Simulation summary

With r2SCAN ΔSCF on r2SCAN+rVV10 geometries, we obtain for a surface Ti atom (bonded to 5 N, and to Cl of the adsorbate; 0.1 Å below the adsorbate-free surface's top heavy atom; one of 3 alike) beside intact adsorbed SiHCl3 on pristine TiN (100) facet (surface coverage 0.86 nm⁻²) (remark: its lab check passed, but had no case like this; at best metastable, as a reacted form is lower) a titanium 2p3/2 core-electron binding energy shift (ΔCEBE) from the same level in the substrate of 0.00 eV, an initial-state contribution to the Ti 2p3/2 core-level shift relative to the substrate peak of 0.08 eV and a screening component of the substrate-referenced titanium 2p3/2 binding-energy shift of -0.08 eV.
Calculations on a surface Ti atom (bonded to H and 8 Si, and to C and Ga of the adsorbate; 0.1 Å above the adsorbate-free surface's top heavy atom) beside intact adsorbed GaEt3 on pristine C54 TiSi2(001) (surface coverage 0.64 nm⁻²) with PBEsol ΔSCF on r2SCAN+rVV10 geometries (remark: its lab check passed, but had no case like this; the thin slab distorts; the surface is metastable, as it has a lower form; at best metastable, as a reacted form is lower) yield a titanium 2p3/2 core-electron binding energy shift (ΔCEBE) from the same level in the substrate of 0.67 eV.
With r2SCAN ΔSCF on r2SCAN+rVV10 geometries, we obtain for a surface Ti atom (bonded to 5 O, and to O of the adsorbate; 1.6 Å below the adsorbate-free surface's top heavy atom) beside intact adsorbed iPrOH on hydroxylated anatase TiO2(001), with 4.7 terminal OH per nm² (coverage 0.78 per nm²) (remark: the real surface's full reconstruction is left out; less sure for a transition metal in a compound) a titanium 2p3/2 core-electron binding energy shift (ΔCEBE) from the same level in the substrate of 0.01 eV, an initial-state contribution to the Ti 2p3/2 core-level shift relative to the substrate peak of -0.16 eV and a screening component of the substrate-referenced titanium 2p3/2 binding-energy shift of 0.17 eV.